formula  symmetry  case  functional  remark  result
BaSr3Ir2O9  P-3m1  -  hybrid DFT (HSE06)  -  total magnetic moment per atom 0.27 Bohr magnetons per atom
MnFe2F8  I-42m  (101)-oriented surface, 4.3 Å thick film  LDA+U  not the ground state  total magnetic moment per atom 1.36 Bohr magnetons per atom
1T-SnSe2  P-3m1  Si substituting for Se, 1 in 18  r2SCAN+rVV10  -  doped-site bond distance d_avg, averaged over the 3 nearest neighbours 2.527 Å; volumetric strain based on volume per atom -2.515 %
Hf5Te6Se2  C2/m  -  MACE-MPA-0 (machine-learned potential)  -  G_H 17.14 GPa; Young's modulus (Voigt–Reuss–Hill average) 45.82 GPa; maximum zone-centre vibrational frequency of the computational cell 193.3 cm⁻¹; enthalpy of mixing ΔH_mix from the C2/m end members Hf5Te8 and Hf5Se8 4.737 meV atom⁻¹; Poisson's ratio (Hill) 0.337; aggregate compressional wave velocity V_P 2.911 km/s
Pt2B  -  (010) film, about 8 Å thick, with Pd for the outermost Pt  DFT (r2SCAN)  doubtful  electronic DOS in a window of about ±0.2 eV centered on the Fermi energy 0.298 states/eV per atom
RbHS  R3m  (11-20)-oriented surface, 15.5 Å thick film  PET-OMat-S (machine-learned potential)  -  specific surface energy 0.16 J m⁻²
Ca2Cu4Si3P  P4mm  P-site Se (Se(P)), substituted fraction x = 1/4  AM05  -  electronic DOS in a window of about ±0.4 eV centered on the Fermi energy 0.253 states/eV per atom
RaGa2Br6  R3  -  HSE06+D3(BJ)  -  calculated minimum direct band gap 4.215 eV
vacancy-ordered double perovskite Rb2SnBr6  -  -  DFT (PBEsol)  -  volume per atom 33.4 Å3/atom
Nb2CrRu3  R-3m  -  DFT (PBEsol)  -  E_form -0.10 eV atom⁻¹
Ni5PdC2  C2  -  PET-OMat-S (machine-learned potential)  -  volume per atom 10.4 Å3/atom
BaPdLiZn  R3m  -  DFT (LDA)  -  electronic DOS in a window of about ±0.4 eV centered on the Fermi energy 0.574 states/eV per atom
Sc3Se2S  Immm  -  DFT (LDA)  doubtful: it includes the strain energy of another functional's geometry  E_form -1.91 eV atom⁻¹
Zn2SnSe4  I-42m  Sn-site Ti (Ti(Sn)), substituted fraction x = 1/5  hybrid DFT (HSE06)  -  energy of substitution -1.69 eV
CsAuTe2Se  C2/c  (010)-oriented surface, 13.2 Å thick film  hybrid DFT (HSE06)  -  calculated minimum direct band gap 1.550 eV
NiCu3  P4/mmm  Cu-site Mn (Mn(Cu)) (next to 8 Cu and 4 Ni), substituted fraction x = 1/24  DFT (r2SCAN)  -  energy of substitution -0.45 eV
epsilon-FeSi-type NiSi  -  Ni-site Rh (Rh(Ni)), substituted fraction x = 1/16  hybrid DFT (HSE06)  -  energy of substitution -1.24 eV
InGaSe3  Cmc21  sheet, 2 layers  HSE06+D3(BJ)  -  effective mass of electrons 0.19 m₀
ZrPd2Au  I4/mmm  -  EAM (force field)  -  G_H 24.47 GPa; Young's modulus (Voigt–Reuss–Hill average) 69.74 GPa; C11 165.4 GPa; C12 149.6 GPa; C13 149.6 GPa; C33 171.2 GPa
PdAl  P213  -  v2-sregTM  -  electronic DOS in a window of about ±0.4 eV centered on the Fermi energy 0.271 states/eV per atom
Sr3PtSn3  P-1  Sn-site Sb (Sb(Sn)) (next to 1 Pt and 1 Sn), substituted fraction x = 1/12  r2SCAN+D3(BJ)-ATM  -  electronic DOS in a window of about ±0.4 eV centered on the Fermi energy 0.384 states/eV per atom
Hf2TiSi2  P4/mbm  (100)-oriented surface, 10.1 Å thick film  DFT (r2SCAN)  -  specific surface energy 2.59 J m⁻²
FeZn2  Cmcm  (001)-oriented surface, 4.2 Å thick film  HISS  doubtful: it includes the strain energy of another functional's geometry  specific surface energy 1.04 J m⁻²
Ca4Bi4O8IBrCl2  Cm  -  MACE-MPA-0 (machine-learned potential)  -  maximum zone-centre vibrational frequency of the computational cell 548.0 cm⁻¹
RhPd2In4  I4/mmm  neutral antisite Rh on the In sublattice (Rh(In)), supercell of 28 atoms  vdW-DF-C09  -  electronic DOS in a window of about ±0.4 eV centered on the Fermi energy 0.465 states/eV per atom
Sc8C5  C2/m  Sc-site Hf (Hf(Sc)) (site 2 of 3), substituted fraction x = 1/16  DFT (PBEsol)  -  energy of substitution -0.30 eV
NiCu2Al  R3m  (11-20)-oriented surface, 5.2 Å thick film  DFT (LDA)  -  electronic DOS in a window of about ±0.2 eV centered on the Fermi energy 0.552 states/eV per atom
LaY2Ni2Au2  P-1  -  DFT (r2SCAN)  -  average bond length from Y to its 8 closest atoms 3.039 Å
Y2IrSi2  C2/m  -  PET-OMAD-S (machine-learned potential)  -  volume per atom 19.1 Å3/atom
ZnInAlTe4  I-4  -  DD-r2SCANH  -  calculated maximum bandgap in the neighbourhood of the Fermi energy 2.197 eV; calculated energy of the lowest unoccupied state relative to the highest occupied state 2.197 eV
Rh4Ni  I4/mmm  neutral Rh vacancy (next to 4 Ni and 8 Rh), 25-atom cell  r2SCAN+rVV10  -  electronic DOS in a window of about ±0.4 eV centered on the Fermi energy 1.449 states/eV per atom
MnIr2Al4  R-3m  (0001)-oriented surface, 20.1 Å thick film  optB88-vdW  doubtful: it includes the strain energy of another functional's geometry  specific surface energy 1.82 J m⁻²